Relaxed structures from a DFT study of Au on Ga's site at the As core of the Frank partial of vacancy type in GaAs (F-43m)

They can include metastable forms and reference structures, such as a clean host or a free molecule. Learned potentials proposed many of the starting structures, and made any amorphous part.

The defect in the dipole's cell (As308AuGa307, charge +1), relaxed in r2SCAN:
616
Lattice="21.3215 -21.2769 -1.8854 20.0624 21.2769 1.9412 0 0 16.0337" pbc="T T T"
Ga 10.351 -3.491 -0.08
As 23.968 -11.875 0.049
Ga 26.286 -11.039 0.029
As 26.292 -8.582 0.034
Ga 28.539 -7.616 0.008
As 33.072 -7.455 0.036
Ga 7.897 -6.589 0.026
As 28.513 -5.206 0.025
As 14.856 -4.965 0.043
Ga 24.013 -4.544 0.044
As 7.975 -4.104 0.001
Ga 30.559 -3.884 0.036
As 35.283 -3.736 0.05
Ga 3.358 -2.95 0.018
As 24.111 -2.11 0.044
Ga 29.546 -1.696 0.034
Ga 26.372 -1.22 0.026
As 3.499 -0.465 0.029
As 37.71 -0.356 0.044
As 19.103 -18.344 0.087
Ga 21.489 -17.581 0.089
As 21.58 -15.118 0.069
Ga 23.936 -14.338 0.058
Ga 16.946 -14.105 0.072
As 17.002 -11.641 0.065
Ga 19.349 -10.953 0.062
Ga 12.432 -10.393 0.068
As 19.383 -8.503 0.06
As 12.449 -7.935 0.074
Ga 21.704 -7.757 0.053
Ga 14.824 -7.393 0.056
Ga 35.278 -6.262 0.053
As 21.714 -5.312 0.056
Ga 17.201 -4.334 0.066
Ga 37.642 -2.852 0.052
As 17.26 -1.916 0.095
Ga 19.57 -1.177 0.07
Au 12.707 -0.747 0.116
Ga 14.786 2.015 0.258
As 12.416 1.554 1.083
Ga 9.468 7.569 1.789
As 7.351 6.196 1.94
As 14.088 7.648 1.936
As 9.532 10.028 1.877
Ga 11.685 11.331 1.918
Ga 27.453 -14.284 2.037
As 27.472 -11.783 2.042
Ga 29.686 -10.625 2.017
As 29.762 -8.16 2.032
Ga 25.151 -7.768 2.04
As 8.981 -7.53 2.038
Ga 11.331 -6.908 2.039
Ga 31.893 -6.786 2.043
As 25.153 -5.317 2.045
As 11.361 -4.406 2.031
Ga 27.41 -4.388 2.027
As 31.89 -4.27 2.042
Ga 13.772 -4.034 2.032
As 4.524 -3.82 2.016
Ga 6.915 -3.136 2.005
Ga 34.06 -2.933 2.047
As 27.734 -1.957 2.032
As 7.194 -0.625 1.987
As 34.067 -0.306 2.038
Ga 4.821 0.325 2.005
Ga 38.951 0.453 2.046
Ga 31.877 0.993 2.029
As 22.986 1.182 2.05
Ga 25.294 1.957 2.034
As 4.962 2.826 2.006
As 32.154 3.478 2.019
Ga 7.362 3.627 2.017
Ga 34.54 4.031 2.021
As 25.3 4.365 2.024
Ga 27.646 4.934 2.019
Ga 20.825 5.314 2.032
As 34.649 6.519 2.008
As 27.723 7.369 2.002
As 20.848 7.751 1.997
Ga 30.104 7.872 2.003
Ga 23.163 8.495 1.996
Ga 16.333 8.578 1.971
As 30.125 10.332 1.991
As 23.199 10.94 1.98
As 16.308 11.021 1.954
Ga 25.541 11.632 1.982
Ga 18.613 11.864 1.965
As 25.589 14.085 1.968
As 18.64 14.321 1.953
Ga 20.98 15.107 1.961
As 21.049 17.566 1.951
As 22.676 -18.407 2.098
Ga 17.936 -17.493 2.09
As 25.114 -15.145 2.065
As 18.061 -15.015 2.076
Ga 20.422 -14.281 2.074
As 20.48 -11.818 2.064
As 13.547 -11.33 2.061
Ga 22.815 -11.047 2.055
Ga 15.903 -10.72 2.068
As 22.843 -8.589 2.054
As 15.929 -8.27 2.068
Ga 18.277 -7.626 2.065
As 18.304 -5.19 2.071
Ga 20.617 -4.454 2.063
As 20.699 -2.018 2.069
As 13.866 -1.626 2.125
Ga 23.005 -1.246 2.052
Ga 16.219 -1.059 2.136
As 16.246 1.331 2.095
Ga 18.514 2.109 2.07
As 18.536 4.533 2.06
Ga 13.978 5.256 2.156
As 11.555 4.742 2.563
As 12.743 1.546 3.515
As 10.839 6.892 3.672
Ga 12.893 8.279 3.917
As 12.892 10.713 3.93
As 15.152 14.249 3.945
As 17.506 17.598 3.945
As 19.969 20.877 3.94
Ga 26.273 -11.038 4.046
Ga 12.441 -10.374 4.046
As 26.284 -8.578 4.048
As 12.454 -7.914 4.023
Ga 28.515 -7.583 4.028
As 33.077 -7.467 4.046
Ga 7.869 -6.614 4.043
As 28.5 -5.183 4.039
As 7.917 -4.14 4.038
Ga 30.558 -3.88 4.044
As 35.283 -3.737 4.049
Ga 3.364 -2.953 4.013
Ga 29.544 -1.694 4.023
Ga 26.374 -1.225 4.045
As 3.507 -0.47 3.984
As 37.708 -0.355 4.048
Ga 1.164 0.397 3.986
As 30.533 0.503 4.038
Ga 35.359 0.515 4.034
As 26.398 1.156 4.047
As 8.538 2.628 4.049
As 35.615 3.047 4.029
Ga 3.743 3.654 3.993
As 28.735 4.124 4.043
As 21.915 4.46 4.043
Ga 31.124 4.484 4.035
Ga 24.222 5.203 4.043
As 31.209 6.944 4.012
Ga 33.575 7.485 4.013
As 24.276 7.635 4.001
As 17.44 7.785 3.997
Ga 26.616 8.294 3.984
Ga 19.737 8.593 4.003
As 26.653 10.731 3.98
As 19.753 11.04 3.977
Ga 29.028 11.28 3.989
Ga 15.133 11.771 3.956
Ga 22.08 11.807 3.981
As 22.13 14.263 3.966
Ga 24.484 14.985 3.973
Ga 17.47 15.129 3.955
Ga 19.875 18.4 3.95
As 19.104 -18.347 4.097
Ga 21.49 -17.585 4.102
As 21.579 -15.122 4.081
Ga 23.933 -14.342 4.072
Ga 16.945 -14.11 4.077
As 23.961 -11.877 4.062
As 17.003 -11.645 4.068
Ga 19.35 -10.954 4.068
As 19.386 -8.505 4.067
Ga 21.708 -7.758 4.059
Ga 14.821 -7.353 4.067
Ga 35.279 -6.264 4.059
As 21.719 -5.313 4.064
As 14.851 -4.91 4.067
Ga 24.019 -4.544 4.051
Ga 17.209 -4.33 4.081
Ga 10.289 -3.616 4.148
Ga 37.641 -2.851 4.059
As 24.112 -2.11 4.059
As 17.31 -1.914 4.122
Ga 19.608 -1.162 4.083
Ga 8.254 0.124 4.126
As 19.558 1.268 4.099
Ga 21.858 2.026 4.054
Ga 15.082 2.12 4.059
As 15.172 4.514 4.114
Ga 17.433 5.354 4.065
Ga 12.739 -0.77 4.173
Ga 10.989 3.134 4.314
As 10.369 -1.204 4.81
Ga 28.613 1.833 4.8
Ga 9.551 7.327 5.796
As 9.598 9.877 5.837
As 7.34 6.152 5.904
Ga 11.685 11.309 5.932
Ga 27.487 -14.307 6.049
As 27.487 -11.801 6.037
Ga 29.715 -10.668 5.961
As 29.775 -8.189 6.006
As 8.977 -7.562 6.046
Ga 31.893 -6.787 6.042
Ga 27.412 -4.379 6.047
As 31.891 -4.269 6.048
As 4.476 -3.843 6.028
Ga 6.844 -3.158 6.043
As 27.75 -1.95 6.048
As 34.125 -0.336 6.046
Ga 4.666 0.342 6.016
Ga 31.934 0.876 6.038
Ga 25.222 1.92 6.041
As 4.943 2.825 5.998
As 32.152 3.417 6.028
Ga 7.361 3.607 6.022
Ga 34.526 4.023 6.031
As 25.342 4.351 6.03
Ga 27.672 5.072 6.023
As 34.648 6.512 6.02
As 13.993 7.532 5.953
As 27.711 7.47 6.008
As 20.859 7.74 6.004
Ga 30.109 7.896 6.008
Ga 16.25 8.52 5.991
Ga 23.171 8.491 6.003
As 30.135 10.353 5.997
As 23.194 10.932 5.987
As 16.285 10.982 5.967
Ga 25.538 11.6 5.99
Ga 18.595 11.847 5.976
As 25.572 14.053 5.98
As 18.632 14.309 5.962
Ga 20.975 15.101 5.966
As 21.051 17.563 5.954
As 22.685 -18.406 6.11
Ga 17.933 -17.494 6.096
As 25.131 -15.146 6.073
As 18.059 -15.016 6.082
Ga 20.418 -14.281 6.081
As 20.479 -11.817 6.073
As 13.536 -11.309 6.064
Ga 22.812 -11.045 6.065
Ga 15.9 -10.728 6.066
As 22.844 -8.587 6.064
As 15.928 -8.281 6.059
Ga 25.15 -7.762 6.052
Ga 18.277 -7.634 6.073
Ga 11.364 -7.082 6.059
As 25.155 -5.311 6.057
As 18.304 -5.201 6.081
As 11.418 -4.654 6.057
Ga 20.617 -4.462 6.069
Ga 13.759 -4.017 6.087
Ga 34.075 -2.95 6.054
As 20.692 -2.028 6.091
Ga 22.997 -1.254 6.069
Ga 16.222 -1.034 6.114
As 6.929 -0.629 6.06
Ga 38.958 0.45 6.052
As 22.943 1.172 6.057
Ga 18.399 2.109 6.098
As 18.511 4.536 6.086
Ga 13.898 5.085 6.1
Ga 20.81 5.298 6.051
As 13.873 -1.576 6.168
As 16.068 1.367 6.168
As 12.098 3.46 6.429
As 10.387 -1.18 7.338
Ga 28.612 1.837 7.274
Ga 8.33 0.215 7.946
As 10.697 6.871 7.857
As 12.875 10.665 7.943
As 19.992 20.88 7.945
Ga 26.286 -11.038 8.045
Ga 28.54 -7.616 8.026
Ga 7.867 -6.634 8.046
As 28.513 -5.206 8.042
As 7.918 -4.165 8.028
Ga 10.283 -3.615 7.961
Ga 3.353 -2.954 8.033
Ga 29.547 -1.695 8.049
Ga 26.377 -1.217 8.047
As 3.489 -0.469 8.04
Ga 1.155 0.398 8.023
As 30.532 0.503 8.038
As 26.398 1.163 8.037
As 8.579 2.831 8.046
As 35.614 3.044 8.035
Ga 3.761 3.655 8.002
As 28.733 4.132 8.012
As 21.922 4.452 8.05
Ga 31.124 4.486 8.015
Ga 24.225 5.197 8.019
As 31.209 6.947 8.012
Ga 33.571 7.5 8.016
As 24.269 7.627 8.014
As 17.446 7.778 7.991
Ga 12.826 8.201 7.951
Ga 26.61 8.282 8.03
Ga 19.74 8.586 7.997
As 26.64 10.715 8.006
As 19.75 11.033 7.982
Ga 29.013 11.259 8.001
Ga 15.112 11.758 7.963
Ga 22.075 11.797 7.988
As 15.145 14.243 7.954
As 22.115 14.251 7.975
Ga 24.464 14.966 7.978
Ga 17.466 15.128 7.962
As 17.507 17.599 7.952
Ga 19.882 18.403 7.956
As 19.101 -18.345 8.103
Ga 21.487 -17.581 8.105
As 21.58 -15.119 8.085
Ga 23.935 -14.337 8.074
Ga 16.946 -14.109 8.084
As 23.968 -11.875 8.065
As 17.004 -11.646 8.071
Ga 19.35 -10.956 8.076
Ga 12.432 -10.403 8.083
As 26.292 -8.581 8.05
As 19.386 -8.507 8.075
As 12.449 -7.949 8.088
Ga 21.707 -7.758 8.069
As 33.072 -7.455 8.054
Ga 14.822 -7.4 8.062
Ga 35.278 -6.262 8.071
As 21.719 -5.313 8.073
As 14.858 -4.969 8.059
Ga 24.017 -4.543 8.061
Ga 17.204 -4.335 8.084
Ga 30.559 -3.884 8.054
As 35.283 -3.736 8.067
Ga 37.642 -2.852 8.069
As 24.117 -2.109 8.069
As 17.263 -1.916 8.125
Ga 19.576 -1.174 8.099
Ga 12.708 -0.6 8.126
As 37.709 -0.356 8.06
Ga 35.36 0.513 8.057
As 19.571 1.256 8.073
Ga 21.866 2.018 8.067
As 15.111 4.517 8.14
Ga 17.387 5.347 8.096
Ga 10.716 4.374 8.196
Ga 14.95 2.113 8.263
As 12.595 1.726 8.915
Ga 9.464 7.573 9.815
As 9.531 10.031 9.899
Ga 11.685 11.331 9.938
Ga 27.451 -14.283 10.05
Ga 29.686 -10.624 10.038
Ga 27.411 -4.387 10.045
As 4.502 -3.833 10.036
Ga 6.89 -3.164 10.029
As 7.147 -0.647 10.003
Ga 4.796 0.322 10.017
Ga 31.877 0.993 10.045
As 4.961 2.823 10.022
As 32.153 3.478 10.035
Ga 7.367 3.615 10.032
Ga 34.539 4.031 10.036
As 25.297 4.363 10.044
Ga 27.644 4.931 10.037
As 7.352 6.19 9.956
As 34.648 6.519 10.022
As 27.721 7.366 10.019
As 14.09 7.649 9.954
As 20.842 7.741 10.015
Ga 30.102 7.869 10.019
Ga 23.156 8.483 10.014
Ga 16.335 8.58 9.989
As 30.123 10.327 10.007
As 23.186 10.926 9.997
As 16.307 11.022 9.972
Ga 25.526 11.61 9.999
Ga 18.613 11.865 9.983
As 25.564 14.057 9.985
As 18.638 14.321 9.97
Ga 20.978 15.105 9.977
As 21.046 17.564 9.967
As 22.673 -18.407 10.113
Ga 17.935 -17.493 10.106
As 25.113 -15.145 10.081
As 18.06 -15.014 10.091
Ga 20.421 -14.281 10.09
As 20.479 -11.819 10.081
As 27.471 -11.782 10.057
As 13.545 -11.336 10.079
Ga 22.814 -11.048 10.071
Ga 15.906 -10.739 10.075
As 22.843 -8.591 10.071
As 15.935 -8.295 10.065
As 29.762 -8.16 10.052
Ga 25.152 -7.769 10.057
As 8.959 -7.564 10.058
Ga 18.278 -7.634 10.079
Ga 11.314 -6.971 10.063
Ga 31.893 -6.786 10.062
As 25.154 -5.318 10.063
As 18.309 -5.197 10.084
As 11.33 -4.49 10.056
Ga 20.62 -4.458 10.078
As 31.89 -4.27 10.059
Ga 13.741 -4.129 10.06
Ga 34.061 -2.933 10.064
As 20.695 -2.022 10.094
As 27.737 -1.957 10.052
As 13.724 -1.734 10.088
Ga 23.002 -1.247 10.075
Ga 16.097 -1.086 10.114
As 34.067 -0.305 10.055
Ga 38.948 0.453 10.062
As 22.982 1.18 10.076
As 16.251 1.308 10.138
Ga 25.291 1.955 10.055
Ga 18.517 2.088 10.098
As 18.532 4.518 10.078
Ga 20.82 5.303 10.052
Ga 13.989 5.254 10.167
As 11.565 4.74 10.581
As 12.731 1.471 11.427
As 10.843 6.882 11.689
Ga 12.894 8.272 11.936
As 12.892 10.708 11.949
Ga 28.514 -7.582 12.046
As 14.869 -5.001 12.048
Ga 3.354 -2.956 12.034
Ga 29.545 -1.694 12.039
As 3.492 -0.472 11.999
Ga 1.155 0.397 12.002
As 35.614 3.048 12.045
Ga 3.739 3.655 12.006
As 31.207 6.94 12.029
Ga 33.574 7.48 12.03
As 24.265 7.622 12.02
As 17.432 7.77 12.014
Ga 26.606 8.278 12.002
Ga 19.728 8.581 12.02
As 26.638 10.712 11.998
As 19.746 11.03 11.994
Ga 29.014 11.253 12.008
Ga 15.133 11.768 11.975
Ga 22.071 11.796 11.998
As 15.151 14.246 11.963
As 22.118 14.253 11.984
Ga 24.471 14.971 11.99
Ga 17.469 15.127 11.973
As 17.504 17.596 11.962
Ga 19.873 18.399 11.967
As 19.965 20.876 11.955
As 19.104 -18.345 12.114
Ga 21.49 -17.584 12.119
As 21.578 -15.121 12.098
Ga 23.932 -14.342 12.088
Ga 16.945 -14.111 12.095
As 23.96 -11.877 12.079
As 17.002 -11.647 12.085
Ga 19.349 -10.957 12.085
Ga 26.272 -11.039 12.062
Ga 12.435 -10.392 12.068
As 26.283 -8.579 12.065
As 19.385 -8.507 12.084
As 12.447 -7.938 12.051
Ga 21.707 -7.76 12.076
As 33.078 -7.469 12.063
Ga 14.827 -7.421 12.07
Ga 7.853 -6.635 12.06
Ga 35.279 -6.265 12.076
As 21.718 -5.315 12.081
As 28.5 -5.183 12.057
Ga 24.018 -4.547 12.069
Ga 17.204 -4.339 12.087
As 7.894 -4.163 12.057
Ga 30.558 -3.88 12.062
As 35.283 -3.737 12.066
Ga 37.641 -2.851 12.077
As 24.112 -2.113 12.077
As 17.241 -1.921 12.107
Ga 19.555 -1.175 12.087
Ga 26.374 -1.226 12.063
Ga 12.697 -0.836 12.141
As 37.708 -0.355 12.066
Ga 8.219 0.129 12.109
As 30.535 0.502 12.055
Ga 35.36 0.515 12.051
As 26.398 1.154 12.066
As 19.538 1.255 12.136
Ga 21.841 2.014 12.082
Ga 15.02 2.089 12.074
As 8.542 2.625 12.059
As 28.734 4.122 12.06
As 21.902 4.448 12.066
As 15.158 4.486 12.13
Ga 31.123 4.481 12.052
Ga 24.211 5.192 12.064
Ga 17.417 5.335 12.079
Ga 10.266 -3.658 12.152
Ga 11.019 3.079 12.296
As 10.312 -1.222 12.711
Ga 28.614 1.831 12.817
Ga 9.557 7.32 13.814
As 7.339 6.158 13.915
As 9.599 9.871 13.856
Ga 11.685 11.307 13.949
Ga 29.714 -10.667 13.976
As 29.774 -8.189 14.022
Ga 13.775 -4.129 14.038
As 4.476 -3.842 14.046
Ga 4.655 0.344 14.026
As 4.939 2.826 14.009
As 32.152 3.416 14.045
Ga 7.354 3.617 14.024
Ga 34.526 4.023 14.048
As 25.338 4.345 14.048
Ga 27.669 5.065 14.041
As 34.647 6.511 14.038
As 13.989 7.512 13.971
As 27.706 7.463 14.027
As 20.844 7.722 14.021
Ga 30.104 7.885 14.027
Ga 16.244 8.506 14.008
Ga 23.157 8.477 14.022
As 30.128 10.339 14.016
As 23.182 10.919 14.004
As 16.282 10.971 13.985
Ga 25.527 11.586 14.008
Ga 18.59 11.839 13.995
As 25.557 14.038 13.997
As 18.629 14.303 13.98
Ga 20.971 15.096 13.985
As 21.044 17.558 13.973
As 22.687 -18.405 14.127
Ga 17.934 -17.492 14.115
As 25.131 -15.145 14.09
As 18.058 -15.013 14.102
Ga 20.418 -14.28 14.099
Ga 27.486 -14.306 14.064
As 20.477 -11.817 14.091
As 27.486 -11.8 14.054
As 13.536 -11.312 14.087
Ga 22.811 -11.045 14.083
Ga 15.901 -10.735 14.09
As 22.842 -8.587 14.082
As 15.928 -8.292 14.086
Ga 25.149 -7.763 14.07
As 8.967 -7.57 14.063
Ga 18.273 -7.635 14.088
Ga 11.348 -7.087 14.081
Ga 31.893 -6.787 14.059
As 25.154 -5.312 14.075
As 18.298 -5.201 14.093
As 11.41 -4.659 14.07
Ga 20.611 -4.464 14.085
Ga 27.411 -4.379 14.065
As 31.892 -4.269 14.065
Ga 6.842 -3.146 14.058
Ga 34.075 -2.95 14.071
As 20.672 -2.031 14.091
As 27.751 -1.95 14.065
As 13.821 -1.737 14.125
Ga 22.981 -1.259 14.077
Ga 16.143 -1.083 14.126
As 6.916 -0.618 14.063
As 34.126 -0.336 14.064
Ga 38.958 0.451 14.071
Ga 31.936 0.875 14.056
As 22.94 1.168 14.077
Ga 25.219 1.915 14.059
Ga 18.332 2.079 14.127
As 18.478 4.509 14.107
Ga 13.873 5.06 14.113
Ga 20.784 5.279 14.071
As 15.983 1.323 14.195
As 12.118 3.39 14.428
As 10.414 -1.022 15.2
Ga 28.614 1.834 15.291
Ga 8.331 0.264 15.927
As 10.706 6.846 15.872
Ga 1.161 0.399 16.044
Ga 3.762 3.656 16.017
As 28.734 4.129 16.029
Ga 31.124 4.484 16.033
Ga 24.221 5.194 16.034
As 31.208 6.944 16.031
Ga 33.571 7.497 16.036
As 24.266 7.625 16.03
As 17.424 7.741 16.01
Ga 12.825 8.195 15.965
Ga 26.606 8.278 16.047
Ga 19.722 8.565 16.014
As 12.875 10.659 15.959
As 26.636 10.712 16.024
As 19.742 11.018 16
Ga 29.008 11.251 16.019
Ga 15.112 11.754 15.979
Ga 22.069 11.79 16.005
As 15.144 14.241 15.97
As 22.113 14.246 15.993
Ga 24.463 14.966 15.996
Ga 17.466 15.126 15.98
As 17.506 17.598 15.969
Ga 19.88 18.403 15.976
As 19.993 20.88 15.966
As 30.534 0.502 16.055
Ga 35.361 0.514 16.075
As 26.4 1.16 16.053
As 19.557 1.254 16.084
Ga 21.855 2.016 16.079
As 8.559 2.854 16.053
As 35.615 3.045 16.053
As 21.916 4.45 16.065
Ga 17.339 5.299 16.118
Ga 10.727 4.331 16.19
As 15.046 4.443 16.169
